Task: estimate the SevenNet-l3i5 (machine-learned potential) result for tetragonal Y2BaS2 [I4/mmm] (remark: doubtful: it relaxed to a cell whose proportions differ from the given one's by over 8%).
Answer: elastic modulus C11 -355.7 GPa, elastic modulus C12 504.8 GPa, elastic modulus C13 31.16 GPa, elastic modulus C33 84.57 GPa and elastic modulus C44 -3.91 GPa

Task: estimate the PBEsol result for orthorhombic GaTi5 [Cmmm].
Answer: heat of formation -0.2 eV per atom

Q: What does r2SCAN+D3(BJ) give for triclinic C8H6N2O2S4 [P-1]?
A: The theoretical bandgap is 1.3 eV.

Q: What does SevenNet-l3i5 (machine-learned potential) give for MnRu2PdCo2 [P4mm] (remark: not the ground state; without LO-TO splitting)?
A: The top zone-centre optical mode is 380 cm-1.

Task: estimate the r2SCAN result for rhombohedral GaYCO [R-3m].
Answer: theoretical minimum direct band gap 2.066 eV

Q: What does PET-OMat-S (machine-learned potential) give for orthorhombic ZrMnCuS4 [Imma]?
A: The heat of formation is -0.9 eV per atom.

Q: What does PBEsol give for ZrPd2NiSi4 [Pm] (+1.5% biaxial strain in the (100) plane)?
A: The theoretical bandgap is 0.0 eV.

Task: estimate the HSEsol result for rhombohedral AlLuH6 [R-3m] (on the lattice of NdAlH6).
Answer: theoretical bandgap 2.7 eV

Q: What does PBEsol give for tetragonal NiPt5Fe4 [P4/mmm] (at 1.5 GPa)?
A: The density of states N(E) averaged over approximately EF ± 0.2 eV is 0.887 states/eV per atom, the electron spin polarization in an energy window around EF is -27.65 % and the largest single-site spin moment (m_max) is 2.838 Bohr magnetons.

Q: What does SCAN give for Cs2SnCl2At2 [I4/mmm] (at 0.5 GPa)?
A: The me* is 0.28 m₀.

Q: What does Stillinger-Weber (force field) give for rhombohedral ordered Cd0.2Zn0.8Se0.8Te0.2 [R3m]?
A: The volume per atom is 25 Å³/atom.

Task: estimate the r2SCAN result for trigonal TcAg2F6 [P-3m1] (on the lattice of Na2TcF6) (remark: doubtful: the average over energy may be far from the value at the Fermi level itself, and can even change the other way).
Answer: density of states N(E) averaged over approximately EF ± 0.2 eV 1.619 states/eV per atom

Task: estimate the r2SCAN result for orthorhombic SnAuCu2 [Cmmm] (on the lattice of Cu2InSn).
Answer: average nearest-neighbor distance ⟨dNN⟩ 2.890 Å and avg. NN distance at the Au site (12 neighbors) 2.927 Å

Task: estimate the MACE-MPA-0 (machine-learned potential) result for tetragonal UGeS [I4/mmm].
Answer: softest optical mode frequency at q = 0 (negative if unstable) 69.34 cm-1

Task: estimate the r2SCAN result for tetragonal GaNi3Co4 [I4/mmm].
Answer: density of states N(E) averaged over approximately EF ± 0.2 eV 0.815 states/eV per atom, electron spin polarization in an energy window around EF -62.48 % and largest single-site spin moment (m_max) 1.829 Bohr magnetons

Task: estimate the PBEsol result for tetragonal CuCs2Cl3Br [I4mm].
Answer: elastic modulus C33 30.40 GPa, elastic modulus C44 3.35 GPa, Hill-averaged Poisson ratio 0.332, isotropic aggregate VP 2.588 km/s, isotropic aggregate VS 1.299 km/s and θD from the mean sound velocity 139.6 K